Calculations on CsVI3 in P63/mmc with HSE06 (remark: not the ground state) yield a calculated band gap of 3.4 eV.
Calculations on an In dopant on a Ge site (InGe) (site 1 of 6) in SnGe₃Si in Cm (1 in 18) with r2SCAN+D3(BJ)-ATM yield a calculated widest DOS gap near the Fermi level EF of 0.291 eV and a calculated energy separation between the highest filled and lowest empty states of 0.000 eV.
With BEEF-vdW, we obtain for the (110) surface of MgZrNi2 in Fm-3m (8.7 Å film) a mean density of states in a window of roughly ±0.2 eV centred on EF of 0.732 states/eV per atom.
Calculations on the CdSn₃Se₄(110) surface in P4/mmm (14.7 Å film) with optPBE-vdW yield a mean density of states in a window of roughly ±0.2 eV centred on EF of 0.060 states/eV per atom.
Calculations on the NaF₃(112̄0) surface in R3̄m (3.7 Å film) with HSE06 yield an ionization potential (IP) of 10.1 eV.
Calculations on K8CaSe9 in Cm (far pair) with LDA (remark: doubtful: it includes the strain energy of another functional's geometry) yield a pair interaction energy (negative = attractive) of 0.522 eV.
Calculations on a neutral vacancy on the S sublattice (v_S) (next to 1 Hf and 2 V) in a sheet of HfVS₂Se₂ (36-atom cell) with PBEsol (remark: doubtful) yield a WF of 5.4 eV.
With HSE06, we obtain for the Cd₄HgS₃Se₂(010) surface in R3m (4.2 Å film) a calculated lowest direct band-gap energy E_dir of 2.719 eV.
Calculations on Hg substituting for In in CoNi2InSb in P-6m2 (1 in 6) with PBEsol yield an a of 4.126 Å, a c of 5.124 Å, a mean distance between the dopant and its 8 nearest neighbours of 2.697 Å and a relative change in mean atomic volume of 0.132 %.
With HSE06, we obtain for RbNa₂Au₃Sb₂ in R3̄m a harmonic mean of the directional hole effective masses of 0.202 mₑ.
With BEEF-vdW, we obtain for the BaMoF₆(112̄0) surface in R3̄m (3.7 Å film) an ionization potential (IP) of 5.4 eV.
Calculations on a Zn dopant on a Ni site (ZnNi) (site 1 of 3) in Fe₃Co₄Ni₅ in P2/m (1 in 10) with r²SCAN yield a substitution energy of 0.2 eV.